DFT results

LuN4Nd3 in P4/mmm, No. 123
functional: r2SCAN
remark: 4f levels left out
calculated band gap: 0.15 eV

SBr4 in Pmmn
functional: HSE06
calculated band gap: 1.82 eV

Mo3Zr in Pm-3n, No. 223
functional: r2SCAN
calculated band gap: 0.00 eV

RbK(IO3)2 in R3
functional: r2SCAN
calculated band gap: 4.71 eV

Na3Sc7S12 in C2/m
functional: r2SCAN
calculated band gap: 1.69 eV

Li2Mo2N4Zn in P31m, No. 157
functional: HSE06
calculated band gap: 0.71 eV

α-ZrNI in Pmmn
functional: an optimally tuned hybrid with spin-orbit coupling
calculated band gap: 2.90 eV

SrCo2Ge2O7 in Cmcm
functional: r2SCAN
calculated band gap: 1.43 eV

tetragonal CsAuCl3 perovskite in I4/mmm
functional: DD-r²SCANH with spin-orbit coupling
calculated band gap: 0.93 eV

Br3Sb in P63, No. 173
functional: HSE06
calculated band gap: 3.60 eV

Sc2O2Se in P-3m1
functional: HSE06
calculated band gap: 2.10 eV

BCuO2 in R-3m, No. 166
functional: DD-r²SCANH with spin-orbit coupling
calculated band gap: 2.92 eV

PbF2 in P-62m
functional: G0W0 with spin-orbit coupling
calculated band gap: 5.08 eV
expt.: PbF2 (phase not stated): band gap 5.8 eV (300 K)

Mg2RuH6 in P-3
functional: HSE06
calculated band gap: 4.12 eV

AsAuSi in R3m, No. 160
functional: r2SCAN
calculated band gap: 1.03 eV

Zr2N2Se in P63/mmc
functional: HSE06
calculated band gap: 1.15 eV

TlCuHfSe3 in Cmcm
functional: HSE06
calculated band gap: 1.31 eV

CaAl2Te4 in C2/c
functional: r²SCAN+rVV10
calculated band gap: 2.21 eV

KLiBi2O4 in C2
functional: HSE06
calculated band gap: 2.70 eV

PdPrSb in P-6m2, No. 187
functional: r2SCAN
remark: 4f levels left out
calculated band gap: 0.00 eV

Pb3SSe3Tl in Pm-3m, No. 221
functional: r2SCAN
calculated band gap: 0.00 eV

Rb2HgTe2 in C2/m
functional: r²SCAN+rVV10
calculated band gap: 1.99 eV

Cl3GaMg in R3m, No. 160
functional: G0W0 with spin-orbit coupling
calculated band gap: 6.54 eV

AlSrZn4 in Cmmm, No. 65
functional: r2SCAN
calculated band gap: 0.00 eV

defect chalcopyrite CdGa2Te4
functional: GW (G0W0 from r²SCAN)
calculated band gap: 2.28 eV

BaCa2F2Ge in P-3m1, No. 164
functional: DD-r²SCANH with spin-orbit coupling
calculated band gap: 1.54 eV

CuLaSe2 in P21/c, No. 14
functional: HSE06
calculated band gap: 1.72 eV

BaBiCs in P4/nmm, No. 129
functional: r²SCAN+rVV10
calculated band gap: 1.01 eV

F6GeLi2 in P-31m, No. 162
functional: r2SCAN
calculated band gap: 7.39 eV

Ge3SeTe2 in P3m1, No. 156
functional: r2SCAN
calculated band gap: 0.57 eV

B6LaTcV in Imm2, No. 44
functional: r2SCAN
calculated band gap: 0.00 eV

K3Au3P2 in R-3m
functional: r2SCAN
calculated band gap: 1.41 eV